Calculated properties

vdW-DF2 predicts that LaHCl2 [R3m] has a theoretical band gap of 3.77 eV.
HSE gives GaAl$_{3}$N$_{3}$P [#38] a theoretical band gap of 0.40 eV.